r²SCAN gives Au₄CuPd₇ (space group P1̄, triclinic) a calculated band gap in the presence of spin-orbit coupling of 0.00 eV.
r²SCAN gives yttrium sulfide (Y₂S₃) (space group Pnma, orthorhombic) an occupation n_4d per Y atom of 1.8, an occupation n_3p per S atom of 4.7 and a DOS-weighted average of E − E_VBM over occupied S 3p states of -2.31 eV.
r²SCAN gives the 119Sn Mössbauer effect in SnRhPr (space group P6̄2m, hexagonal) an isomer shift at Sn nuclei (CaSnO₃ or SnO₂ standard) of 1.76 mm/s, a Sn Mössbauer ΔEQ of 0.77 mm/s, an electric field gradient Vzz at Sn of -8.45 ×10²¹ V/m² and a Sn-site field-gradient asymmetry parameter of 0.79.
r²SCAN gives Co₅La (space group Imma, orthorhombic) an avg. Bader vol. (La) of 19.6 Å3 and an avg. Bader vol. (Co) of 13.7 Å3.
r²SCAN gives PdNb₂Ti₅ (space group I4/mmm, tetragonal) an electric field gradient Vzz at Nb of 7.74 ×10²¹ V/m², a Nb-site field-gradient asymmetry parameter of 0.07, an absolute value of the nuclear quadrupole coupling constant of niobium of 59.9 MHz, a highest-frequency Nb NQR line of 9.98 MHz, an electric field gradient Vzz at Pd of 0.87 ×10²¹ V/m² and a Pd-site field-gradient asymmetry parameter of 0.00.
r²SCAN predicts that CoFe₆Si (space group P4/mmm, tetragonal) has a μ_0M_s of 2.17 T and a spin polarization at the Fermi level of -35 %.
r²SCAN gives Hf₂S₃ (space group C2/m, monoclinic) a bulk modulus of 91 GPa.
r2SCAN+rVV10 gives C₂₄H₂₂Cu₂I₂N₄ (space group P1̄, triclinic) a rigidity modulus of 8.1 GPa, an E-modulus of 20.4 GPa, a negative ratio of transverse to axial strain of 0.26, a density of 2.23 g/cm³, a K of 13.4 GPa and an AU of 2.2.